DFT results

Rh(MeCp)(chd) adsorbed on Rh(111) precovered with 5.7 NH per nm², 1.57 nm² cell, chd: 1,3-cyclohexadiene by r²SCAN+rVV10//rev-vdW-DF2 (remark: the same calculation in rev-vdW-DF2 missed its lab check on clean surfaces; the slab's lower magnetic state isn't used; it binds differently on the clean surface) → shift in adsorption energy vs. the clean surface (positive if weaker) 0.69 eV
SiH4 adsorbed on Si-terminated MnP-type RhSi(011) (axes b < a < c) precovered with 15.2 Si per nm², 1.58 nm² cell by rev-vdW-DF2 (remark: this method missed its lab check on clean surfaces; it binds differently on the clean surface) → shift in adsorption energy vs. the clean surface (positive if weaker) 0.13 eV